The reaction [C5H7O2]* + TiCl4 → Cl* + [C5H7O2]TiCl3 at a full inhibitor layer of acetylacetone (enol) (bound by Hacac + NH2* → C5H7O2* + NH3; 3.4 per nm²) on amorphous Si3N4 with 4.3 NH2 and 4.3 NH per nm² (1.16 nm² cell, gas at 10 Pa) was studied in transition-state theory on r2SCAN+rVV10 (remark: not checked against measurements; its edge-sharing tetrahedra may be unusually reactive; one patch of a glass that a learned potential made; the slab has a lower form; with estimated vibrations), where its −kB d ln k_des/d(1/T) of the gaseous product at 250 °C equals 0.85 eV, its log10(A_des / s⁻¹) for the gaseous product at 250 °C equals 19.3 and its log10 k_des (k_des in s⁻¹) for the gaseous product at 250 °C equals 11.1.

Within transition-state theory on rev-vdW-DF2//r2SCAN+rVV10, the reaction [C4H4N]* + HfCp(NMe2)3 → NMe2* + [C4H4N]Hf(C5H5)(NMe2)2 (HfCp(NMe2)3 = (cyclopentadienyl)tris(dimethylamido)hafnium) at a full inhibitor layer of pyrrole (bound by pyrrole + OH* → C4H4N* + H2O; 3.3 per nm²), less one molecule per cell, on a-HfO₂ slab with 6.7 surface OH per nm² (1.19 nm² cell, gas at 10 Pa) (remark: not checked against measurements; one patch of a glass that a learned potential made; with estimated vibrations) is found to have a −kB d ln k_des/d(1/T) of the gaseous product at 250 °C of 0.99 eV and a log10 k_des (k_des in s⁻¹) for the gaseous product at 250 °C of 10.8.

The reaction O-H* + HfI4 → O-HfI3* + HI on a-SiO₂ slab with 4.1 surface OH per nm² (1.45 nm² cell, gas at 10 Pa) was studied in transition-state theory on optB88-vdW//r2SCAN+rVV10 (remark: not checked against measurements; one patch of a glass that a learned potential made; the slab has a lower form), where its −kB d ln k_des/d(1/T) of the gaseous product at 250 °C equals 0.29 eV and its log10 k_des (k_des in s⁻¹) for the gaseous product at 250 °C equals 12.4.

Within transition-state theory on HSE06-D3(BJ)//r2SCAN+rVV10, the reaction O-H* + MoO2Cl2 → O-MoO2Cl* + HCl at a full inhibitor layer of HCOOH (bound by HCOOH + OH* → CHO2* + H2O; 4.5 per nm²), less one molecule per cell, on a-Al₂O₃ slab with 7.2 surface OH per nm² (1.11 nm² cell, gas at 10 Pa) (remark: not checked against measurements; one patch of a glass that a learned potential made; the slab has a lower form; with estimated vibrations) is found to have a −kB d ln k_des/d(1/T) of the gaseous product at 400 °C of 0.38 eV and a log10 k_des (k_des in s⁻¹) for the gaseous product at 400 °C of 12.3.

The reaction [C4H9S]* + WCl5 → Cl* + [C4H9S]WCl4 at a full inhibitor layer of butanethiol (bound by BuSH → C4H9S* + ½ H2; 5.6 per nm²), less one molecule per cell, on clean (100) surface of TiN (1.78 nm² cell, gas at 10 Pa) was studied in transition-state theory on r2SCAN+rVV10 (remark: not checked against measurements; in the adsorbed product the ligand only bridges to the surface; other bonds change too; the reference layer relaxed to a lower form; with estimated vibrations), where its −kB d ln k_des/d(1/T) of the gaseous product at 400 °C equals 1.15 eV, its log10(A_des / s⁻¹) for the gaseous product at 400 °C equals 21.3 and its log10 k_des (k_des in s⁻¹) for the gaseous product at 400 °C equals 12.7.